First-principles data

With r2SCAN, we obtain for NiPt in R-3m a lattice parameter a of 2.700 Å, a lattice parameter c of 12.71 Å, a crystallographic density Dx of 15.75 g/cm3, an average nearest-neighbor distance of 2.631 Å, a shortest Ni nearest-neighbour distance of 2.631 Å and a longest Ni bond length in the first coordination shell of 2.700 Å.

Calculations on monoclinic ordered Ga0.25In0.75As in P2/m (under an applied pressure of 6 GPa) with r2SCAN yield a lattice parameter a of 6.564 Å, a b of 3.813 Å, a lattice parameter c of 6.627 Å, a crystallographic density Dx of 7.148 g/cm3, an average nearest-neighbor distance of 2.696 Å and a shortest Ga nearest-neighbour distance of 2.658 Å.

Calculations on CdInAsS in R3m (-1.5% uniaxial strain along [0001]) with HSE06 yield a lattice parameter a of 4.269 Å, a lattice parameter c of 20.44 Å, a crystallographic density Dx of 5.161 g/cm3, an average nearest-neighbor distance of 2.563 Å, a shortest As nearest-neighbour distance of 2.600 Å and a longest As bond length in the first coordination shell of 2.616 Å.

Calculations on orthorhombic Nb5Mo in Cmmm (ε_[010] = -1.2%, uniaxial) with r2SCAN yield a lattice parameter a of 4.687 Å, a b of 13.75 Å, a lattice parameter c of 3.270 Å, a crystallographic density Dx of 8.832 g/cm3, an average nearest-neighbor distance of 2.790 Å and a shortest Mo nearest-neighbour distance of 2.756 Å.

Calculations on orthorhombic InAl3P2SbAs in Amm2 (under an applied pressure of 1.5 GPa) with r2SCAN yield a lattice parameter a of 4.054 Å, a b of 8.194 Å, a lattice parameter c of 11.52 Å, a crystallographic density Dx of 3.945 g/cm3, an average nearest-neighbor distance of 2.453 Å and a shortest In nearest-neighbour distance of 2.519 Å.

With r2SCAN, we obtain for tetragonal FeNi2CuN in P4/mmm a lattice parameter a of 3.735 Å, a lattice parameter c of 3.747 Å, a crystallographic density Dx of 7.967 g/cm3, an average nearest-neighbor distance of 2.023 Å and a mean interatomic distance between iron and its 2 nearest neighbouring atoms of 1.873 Å.

Calculations on Rh3PtAl4 in Pmmm (at 1.5 GPa) with r2SCAN yield a lattice parameter a of 3.186 Å, a b of 4.107 Å, a lattice parameter c of 8.211 Å, a crystallographic density Dx of 9.456 g/cm3, an average nearest-neighbor distance of 2.580 Å and a shortest Al nearest-neighbour distance of 2.563 Å.

Calculations on tetragonal CaAg2InS4 in I-42m with r2SCAN yield a lattice parameter a of 6.975 Å, a lattice parameter c of 7.268 Å, a crystallographic density Dx of 4.686 g/cm3 and an average nearest-neighbor distance of 2.546 Å.

Measurements on Bi2Se2Te (R-3m) find a = 4.183, c = 29.12 Å (skippenite) and a density of 7.94 g/cm³ (tetradymite structure, from X-ray cell). Calculations on skippenite (Bi2Se2Te) in R-3m with r2SCAN+D3(BJ) yield a lattice parameter a of 4.234 Å, a lattice parameter c of 29.79 Å, a crystallographic density Dx of 7.578 g/cm3, an average nearest-neighbor distance of 2.942 Å, a shortest Se nearest-neighbour distance of 2.870 Å and a longest Se bond length in the first coordination shell of 2.870 Å.

Calculations on orthorhombic Cd3HgS2Se2 in Pmm2 with HSE06 yield a lattice parameter a of 4.262 Å, a b of 8.518 Å, a lattice parameter c of 6.019 Å, a crystallographic density Dx of 5.775 g/cm3, an average nearest-neighbor distance of 2.586 Å and a mean interatomic distance between cadmium and its 4 nearest neighbouring atoms of 2.605 Å.

Calculations on Pd2AgSn in Fm-3m with r2SCAN yield a lattice parameter a of 6.450 Å, a crystallographic density Dx of 10.88 g/cm3 and an average nearest-neighbor distance of 2.793 Å.

With r2SCAN, we obtain for monoclinic KRbTl2O2 in Cm ((010) plane strained biaxially by -1.6%) a lattice parameter a of 13.15 Å, a b of 3.688 Å, a lattice parameter c of 6.235 Å, a crystallographic density Dx of 6.483 g/cm3, an average nearest-neighbor distance of 2.461 Å and a shortest Rb nearest-neighbour distance of 2.789 Å.

With r2SCAN, we obtain for BeZn3Se4 in Pm (+2.4% biaxial strain in the (010) plane) a lattice parameter a of 6.586 Å, a b of 3.842 Å, a lattice parameter c of 6.947 Å, a crystallographic density Dx of 4.921 g/cm3, an average nearest-neighbor distance of 2.377 Å and a shortest Zn nearest-neighbour distance of 2.436 Å.

Calculations on tetragonal Ti4VCo in P4/mmm with PBEsol yield a lattice parameter a of 3.030 Å, a lattice parameter c of 9.462 Å, a crystallographic density Dx of 5.762 g/cm3, an average nearest-neighbor distance of 2.599 Å and a mean interatomic distance between vanadium and its 12 nearest neighbouring atoms of 2.762 Å.

Calculations on monoclinic Sn2Si3C3 in Pm with r2SCAN yield a lattice parameter a of 5.023 Å, a b of 3.141 Å, a lattice parameter c of 7.678 Å, a crystallographic density Dx of 4.919 g/cm3, an average nearest-neighbor distance of 1.963 Å and a ∠(a, c) of the conventional cell of 94.46 deg.

Calculations on chalcopyrite CuBSe2 in I-42d with r2SCAN yield a lattice parameter a of 5.286 Å, a lattice parameter c of 9.673 Å, a crystallographic density Dx of 5.708 g/cm3, an average nearest-neighbor distance of 2.162 Å, a shortest B nearest-neighbour distance of 2.090 Å and a longest B bond length in the first coordination shell of 2.090 Å.